First-principles data

intermetallic Y<sub>3</sub>Zn<sub>4</sub>Sn<sub>2</sub> (C2/m, monoclinic)
functional: r2SCAN
bulk modulus B: 72 GPa

Mg2GaCrN4 (Pmn21)
functional: r2SCAN
bulk modulus B: 156 GPa

C<sub>15</sub>H<sub>8</sub>ClNO<sub>2</sub> (P-1, triclinic)
functional: r2SCAN+rVV10
bulk modulus B: 13 GPa

Ca3NiPd2Pt6 (R-3m)
functional: r2SCAN
bulk modulus B: 144 GPa

ordered ZnW<sub>0.5</sub>Mo<sub>0.5</sub>N<sub>2</sub> (P-6m2, hexagonal)
functional: r2SCAN
bulk modulus B: 283 GPa

silver palladium fluoride (Ag<sub>2</sub>PdF<sub>6</sub>) (P-31m, trigonal)
functional: r2SCAN
bulk modulus B: 76 GPa

Cu2CdSiSe4 (I-42m)
functional: r2SCAN
bulk modulus B: 67 GPa

AsS<sub>4</sub>Sc<sub>5</sub> (Immm, orthorhombic)
functional: r2SCAN
bulk modulus B: 102 GPa

Sr2Pt3Zn4Sn (P-4m2)
functional: r2SCAN
bulk modulus B: 89 GPa

Ca<sub>3</sub>Ge<sub>5</sub>O<sub>14</sub>Zn (P321, trigonal)
functional: r2SCAN
bulk modulus B: 104 GPa

potassium sulfide (Fm-3m, cubic)
functional: r2SCAN+rVV10
bulk modulus B: 21 GPa

Ca<sub>4</sub>Cl<sub>6</sub>O (P6<sub>3</sub>mc, hexagonal)
functional: r2SCAN
bulk modulus B: 45 GPa

C<sub>8</sub>H<sub>8</sub>Br<sub>2</sub>CoN<sub>2</sub>S<sub>2</sub> (C2/c, monoclinic)
functional: r2SCAN+rVV10
bulk modulus B: 19 GPa

O<sub>6</sub>Sb<sub>2</sub>U (C2/m, monoclinic)
functional: r2SCAN+rVV10
bulk modulus B: 49 GPa

gold copper silicide (Au<sub>2</sub>CuSi) (Imm2, orthorhombic)
functional: r2SCAN
bulk modulus B: 117 GPa

P<sub>5</sub>Sb (Cm, monoclinic)
functional: r2SCAN+rVV10
bulk modulus B: 24 GPa

YSn3S6 (P21/m)
functional: r2SCAN
bulk modulus B: 34 GPa

intermetallic Hf<sub>3</sub>Co<sub>2</sub>Cu (P4/mmm, tetragonal)
functional: r2SCAN
bulk modulus B: 145 GPa

CsCl-type CuSc
functional: r2SCAN
bulk modulus B: 96 GPa

NiO<sub>6</sub>TeZr (P-31c, trigonal)
functional: r2SCAN+U
bulk modulus B: 139 GPa

Bi<sub>2</sub>S<sub>3</sub>Sb<sub>2</sub> (R-3m, rhombohedral)
functional: r2SCAN+rVV10
bulk modulus B: 36 GPa

intermetallic Mg<sub>5</sub>Zr<sub>4</sub> (I4/mmm, tetragonal)
functional: r2SCAN
bulk modulus B: 61 GPa

barium aluminum antimonide (Ba<sub>3</sub>AlSb<sub>3</sub>) (Cmce, orthorhombic)
functional: r2SCAN+rVV10
bulk modulus B: 34 GPa

calcium vanadium oxide (CaV<sub>3</sub>O<sub>5</sub>) (P2<sub>1</sub>/m, monoclinic)
functional: r2SCAN+U
bulk modulus B: 173 GPa